Computed values

## zinc tin oxide ZnSnO2 (Imma)
PBE+D3(BJ) results
ΔHf: -1.16 eV/atom

## SnZrS2Te2, sheet, +0.75% biaxial strain in its plane
DFT-PBE results
remark: doubtful
workfunction: 5.09 eV

## WSeTe, sheet
DFT-PBEsol results
remark: doubtful
electron affinity χ: 3.20 eV

## europium zinc germanide EuZn2Ge2 (P4/nmm), under +4.5% shear between [110] and [001]
CHGNet 0.3.0 (machine-learned potential) results
strain energy Es: 0.583 meV atom⁻¹
shear stress: 0.311 GPa